compound	space group	system	theory	remark	result
2H-AlN	-	N on the Al site, charge -2, spin 1, about Cs symmetry, nucleus: N with 3 Al at 1.79 to 1.80 Å, 2.76 Å from the atom with the most spin, mean of 2 alike	r²SCAN on HSE06 geometries	in a test radical the isotropic part was over 25% off the all-electron value	¹⁴N isotropic hyperfine coupling constant 7.18 MHz; nitrogen-14 anisotropic hyperfine parameter (A∥ − a)/2 1.76 MHz
gas-phase dissociation Mo(NtBu)2F2⁻ → Mo(NtBu)F2 + NtBu⁻	-	-	ωB97M-V//ωB97X-D3(BJ)	not checked against measurements; the double hybrid and the other functionals disagree	D(0 K) 5.36 eV
isolated neutral V–Cs diatomic system	-	spin-polarized (unrestricted), lowest state found	scalar-relativistic r²SCAN	-	net number of unpaired spins at a separation of 2.2 Å 6; net number of unpaired spins at a separation of 2.4 Å 6; net number of unpaired spins at a separation of 2.6 Å 6; net number of unpaired spins at a separation of 2.8 Å 6
Co	Fm-3m, cubic	decohesion between adjacent (100) planes, cut across the 1.73 Å interlayer gap	r²SCAN+rVV10 on rescaled PBEsol geometries	not checked against measurements	relaxed work of separation W_sep in the 1×1 surface cell (both surfaces combined) 5.62 J m⁻²; rigid W_sep (both faces together, unrelaxed) 5.67 J m⁻²; critical cleavage stress σ_c for rigid separation, estimated at the PBEsol peak-stress opening 36.4 GPa
SiO2	-	PKA on the O sublattice, α-quartz form, 0 K, 180-atom system, one knock-on event transferring 15.7 eV in the [0.1 0.09 -0.19 1] direction to an atom with 2 bonded Si neighbours, aimed 54° away from one, initial line of flight missing the Si site 1.0 Å ahead by 1.3 Å	r²SCAN molecular dynamics	-	kinetic energy of the primary knock-on atom at 2.45 fs 13.99 eV; kinetic energy of the primary knock-on atom at 4.09 fs 12.02 eV; kinetic energy of the primary knock-on atom at 5.8 fs 10.51 eV; kinetic energy of the primary knock-on atom at 8.6 fs 9.01 eV; kinetic energy of the primary knock-on atom at 12.76 fs 6.33 eV; kinetic energy of the primary knock-on atom at 18.91 fs 3.19 eV
polar Pca2₁ ZrO2 with cation-site fractions of 3.12% Sr and 6.25% Ta	-	zero stress, one Zr29Ta2SrO64 special quasirandom structure (SQS)	r²SCAN+rVV10	-	mean q_B(Ta) 3.04 e; mean q_B(Zr) 2.69 e; mean q_B(Sr) 1.59 e; mean q_B(O) -1.34 e
InGaZnO4 in the amorphous phase	-	O atom (bonded to 2 In and 1 Ga; 3.85 Å from the defect) at interstitial H (charge -1; as a hydroxyl; nearest metals Ga at 2.2 Å, Zn at 2.4 Å, Ga at 2.4 Å, In at 2.9 Å and Ga at 3.0 Å)	HSE06 on r²SCAN geometries	such values missed their lab check; a learned potential made the glass; metals trap two of the electrons, and in HSE06 such forms are almost never as stable as charge +1; includes a lasting rearrangement of the glass	¹⁷O quadrupole coupling C_Q (eQV_zz/h) 5.67 MHz
non-crystalline In–Ga–Zn oxide with [In]:[Ga]:[Zn] = 2:1:1	-	O atom (bonded to 3 In and 1 Zn; 2.87 Å from the defect) at interstitial H (charge -1; as a hydroxyl; nearest metals In at 2.6 Å, In at 2.6 Å, Ga at 2.6 Å, In at 3.0 Å and In at 3.1 Å)	DFT (r2SCAN)	not checked against measurements; a learned potential made the glass; it may ionize in a larger cell; metals trap two of the electrons, and in HSE06 such forms are almost never as stable as charge +1; includes a lasting rearrangement of the glass; without the cell's charged background, about 0.2 eV higher per unit of positive charge; with the core hole its sign may differ	initial-state ΔBE(O 1s) vs. the O mean in the defect-free film 0.21 eV; initial-state O 1s core-level binding energy shift relative to the same atom in the defect-free structure -0.06 eV
β-Si3N4(0001) with no adsorbed species	-	band of the rock of CH3 bonded to N (the 2nd highest in wavenumber of 3 such; 6 modes per cell) at the reacting site after the step Hf(NEtMe)4 → Hf(NEtMe)3* + NEtMe*, lateral cell size 1.5 nm²	r²SCAN+rVV10	such values missed their lab check in r2SCAN+rVV10; the product may have lower forms	harmonic vibrational frequency (intensity-weighted average) 1153 1/cm
pristine Pt(111)	-	one impact of a neutral 14.3 eV Xe atom, projectile launched 45° from the normal, aimed to miss one top-layer platinum atom by 1.71 Å and another by 0.47 Å, 0 K substrate, depths taken from the highest host atom, negative above it	r²SCAN molecular dynamics	one trajectory, not a mean	E_kin of the projectile at 1.3 fs 14.36 eV; E_kin of the projectile at 16.5 fs 14.39 eV; E_kin of the projectile at 30.6 fs 14.41 eV; E_kin of the projectile at 44.8 fs 14.32 eV; E_kin of the projectile at 59 fs 13.92 eV; E_kin of the projectile at 73.7 fs 11.95 eV
wurtzite ZnO with Mg on 25% of the cation sites, with the dopants filling whole columns along c	-	stress-free, Zn36Mg12O48 cell, uniform polarization reversal through the layered hexagonal structure	HSE06 on r²SCAN+rVV10 geometries	-	theoretical energy band gap (at the transition state) 3.15 eV
bare (-111) surface of monoclinic HfO2	-	C atom (in C4F5; bonded to 2 C and F) of reacted hexafluorobutadiene (split into C4F5 (on Hf and O) and F (on Hf)), 0.76 nm⁻² coverage	PBEsol ΔSCF on r²SCAN+rVV10 geometries	not checked against measurements; other products may be lower; less sure, as electrons probably drifted into a level that the hole pulls down	core-level C 1s binding-energy shift (relative to C bonded to 2 C and F in gaseous C4F6) -0.87 eV
RhAl(110) (CsCl structure type) with a single S atom adsorbed per surface supercell	-	periodic surface cell of 100 Å²	LAK + Boltzmann transport	the same calculation in r2SCAN missed its lab check on pure metals; a wider cell would probably scatter more	drift-momentum loss fraction 1 − p on electron scattering (specular = 0) 0.344; (ρ_film − ρ_0)·t/2 for a thick film with two identical surfaces, averaged over current directions 10.09 μΩ cm nm; (ρ − ρ_bulk)·d per surface of a thick film, current parallel to [001] 12.04 μΩ cm nm; (ρ − ρ_bulk)·d per surface of a thick film, current parallel to [1-10] 8.24 μΩ cm nm; effective diffuse-scattering area per defect 24.6 Å²; Δ(ρt) relative to the clean surface, per defect per nm² 7.19 μΩ cm nm
V_O near the interfaces of SiO2 on polar-terminated GaN	-	interface 1, GaN (0001) (Ga face)/amorphous SiO2, d = 0.7 Å into the SiO2, site bonded to 2 Ga + 1 Si atoms	TASK	one site in one model; includes a wider rearrangement of the stack; the same calculation in HSE06 missed its lab check	U_eff = E(q+1) + E(q−1) − 2E(q) at q = -1 0.83 eV
hexagonal ZnO (P63mc) with Y substituting for 6.25% of the Zn atoms (2.6×10²¹ cm⁻³)	-	regularly spaced neutral dopants, constrained to the pristine r2SCAN cell, no SO coupling	TASK on r²SCAN geometries	the same calculation in HSE06 missed its lab check	Drude effective mass in the c direction of the dopant-free host with the same number of electrons in rigid bands 0.545 m0; in-plane (⊥ c) electron optical mass for the rigid-band host at equal carrier concentration 0.567 m0
4H-SiC	P6_3mc, hexagonal	pair made of a C vacancy and a Ti-on-Si substitution, on a hexagonal C lattice site and a quasi-cubic Si lattice site, total spin moment 1 μB in the +1 charge state and 0 μB in the 0 charge state	hybrid DFT (HSE06)	the spin is unsure; such energies were too low in their lab check	classical (Franck-Condon) emission energy for radiative electron capture at charge +1 1.34 eV; vertical optical ionization energy, electron to the conduction band, initial charge state 0 2.25 eV; vertical luminescence energy for valence-band hole capture, initial defect charge 0 0.89 eV; vertical excitation energy from the VBM to the defect level, initial charge state +1 1.80 eV
amorphous In-Ga-Zn oxide (In:Ga:Zn = 1:1:2)	-	O atom (bonded to 4 Zn; 3.39 Å from the defect) at interstitial H (charge +1; as a hydroxyl; nearest metals Ga at 2.3 Å, Zn at 2.4 Å, Zn at 2.5 Å, Zn at 2.6 Å and In at 3.1 Å)	DFT (r2SCAN)	such values missed their lab check; a learned potential made the glass; the sign means little, as η is near 1	¹⁷O quadrupole coupling C_Q (eQV_zz/h) 2.38 MHz; quadrupolar asymmetry 0.90
zinc-blende AlP	F-43m	interstitial Cu, charge +1	PBEsol (partly with r²SCAN force constants) + T-matrix	not checked against measurements; the defect's scattering is probably a little low; a weak resonance can come from the cell's size	resonance frequency for phonon scattering 2.3 THz
the gas-phase ion-pair formation e⁻ + BuPO3H2 → CH3CH2CH2CH2P(O)OH⁺ + OH⁻ + e⁻	-	parent molecule: butylphosphonic acid	r²SCAN-D4//ωB97X-D3(BJ)	not checked against measurements	thermochemical threshold E_th(0 K) 10.33 eV
reaction Ru(dmpd)2* → Ru(dmpd)* + dmpd* on Ru(10-11)	-	dmpd: 2,4-dimethylpentadienyl	r²SCAN+rVV10//rev-vdW-DF2	the same calculation in rev-vdW-DF2 missed its lab check; the path may rise further; only an estimate, as no saddle converged	energy barrier for the surface reaction from the adsorbed initial state 0.37 eV; TS energy vs. gas-phase reactant -1.34 eV
gaseous Si3H8	-	name: trisilane	r²SCAN-D4//ωB97X-D3(BJ)	not checked against measurements; the ion is at best metastable	adiabatic electron affinity (AEA) 0.06 eV; E(neutral) − E(anion) at the anion's equilibrium geometry 0.99 eV
titanium incorporated at one Si lattice site 4.4 Å beneath the Si-terminated (112) surface of WSi2 (tetragonal)	-	-	BEEF-vdW on rescaled rev-vdW-DF2 geometries	the same calculation in rev-vdW-DF2 missed its lab check on pure metals	substitutional formation energy E_form (Ti supplied by solid titanium, Si removed to solid silicon) 0.63 eV
pristine Cu(111)	-	reaction RuO4 → RuO3* + O* at a full inhibitor layer of HCOOH (bound by HCOOH → CHO2* + ½ H2; 6.7 per nm²), 1.48 nm² slab cell, gas phase at 10 Pa	transition-state theory on optB88-vdW//r²SCAN+rVV10	not checked against measurements; a surface atom is drawn up, over an unknown barrier; an unconfirmed saddle; the inhibitors move aside, over an unknown barrier; the product can fall back, so it assumes a further step that takes 1 s; with estimated vibrations	log10 of the site-normalised net rate (s⁻¹) at 150 °C, parallel reactions not considered -3.9; log10 of the site-normalised net rate (s⁻¹) at 250 °C, parallel reactions not considered -5.1; log10 of the site-normalised net rate (s⁻¹) at 350 °C, parallel reactions not considered -6.2
O vacancy in amorphous Ga–Zn–O with a cation ratio Ga:Zn of 1:1	-	162-atom model no. 2, E_F = E_CBM, chemical potential from ½O2	DFT (r2SCAN)	a learned potential made the glass; not checked against measurements	site-minimum formation energy, charge +2 2.40 eV; site-minimum formation energy, charge 0 3.12 eV
HfO2:Mg (Pca2₁, 3.12% cation-site substitution, 1.56% of O sites vacant for charge balance)	-	(111) thin film, in-plane biaxial strain 0%, one Hf31MgO63 quasirandom supercell, homogeneous ferroelectric switching along the Pbcm path in which O²⁻ penetrates the cation planes	r²SCAN+rVV10	not checked against measurements	energy barrier for polarization reversal 162.1 meV per formula unit; reaction energy of polarization switching, E_final − E_initial, without dopant rearrangement 0.0 meV per formula unit; spontaneous polarization P_s (half the switched charge along c) 66.9 μC cm⁻²; spontaneous polarization in the film thickness direction 39.0 μC cm⁻²
F⁻-assisted hydrolysis of the Si–N bond in the silicon nitride cluster model Si(NH2)3-N(SiH3)2 in aqueous solution	-	plus 3 explicit H2O, etchant conc. 1 M, proceeding associatively	PBE0-D3(BJ)/SMD//B3LYP-D4	this method missed its lab check; the change with temperature is unreliable; ωB97M-V's Si-N barriers are far below those from measured etch rates	log10 of the pseudo-first-order Eyring rate constant per bond in s⁻¹ at 80 °C and 1 mol/L etchant -1.6
gaseous RuH(OC6H5)(chd)(CO)2	-	chd: 1,3-cyclohexadiene	ωB97X-D3(BJ)	-	molecular dipole moment 3.92 D
amorphous Al2O3 with 7.2 OH per 100 Å² of surface	-	reaction MoCl5 → MoCl4* + Cl* at a full inhibitor layer of benzotriazole (bound by benzotriazole + OH* → C6H4N3* + H2O; 3.6 per nm²), less one molecule per cell,, lateral cell area: 1.11 nm²	HSE06-D3(BJ)//r²SCAN+rVV10	not checked against measurements; a product has no bond to the surface, and might desorb; one patch of a glass that a learned potential made; other bonds change too; the slab has a lower form	reaction energy from the separated reactants to the adsorbed products -2.24 eV
180-degree domain wall lying in the (100) plane of tetragonal KNbO3	-	equibiaxial strain of -1% transverse to the polar axis	r²SCAN+rVV10	not checked against measurements	domain wall formation energy per unit area 16.9 mJ/m²; polarization jump across the domain wall 90.5 μC cm⁻²; excess thickness due to the domain wall 1 pm; largest Bloch-like polar displacement in the wall 0.000 Å
B4 ZnO	-	pair made of a Zn vacancy and a Cu-on-Zn substitution, charge -1, spin 1, about Cs symmetry, nucleus: Zn with 4 O at 1.96 to 2.01 Å, 3.28 Å from the atom with the most spin, mean of 2 alike	hybrid DFT (HSE06)	the isotropic part lacks core polarization	⁶⁷Zn isotropic hyperfine interaction A_iso -2.44 MHz; axial component (A∥ − A_iso)/2 of the ⁶⁷Zn hyperfine tensor -0.23 MHz
CCH2CHC(a) → CCHCHC(a) + H(a) on the Ir(111) facet	-	-	RPBE//rev-vdW-DF2	-	energy barrier for the surface reaction from the adsorbed initial state 0.93 eV
hcp Ru(0001) / L12 Al3Zr(111) junction	-	sequence from the lowest layer up, 13:3 near-coincidence of surface cells, strains within 1.3%, 16° rotation between one crystal's close-packed rows and the next's	DFT (PBEsol)	the same calculation in r2SCAN missed its lab check; an idealized interface	W_ad of the Ru/Al3Zr interface with Ru below 3.97 J m⁻²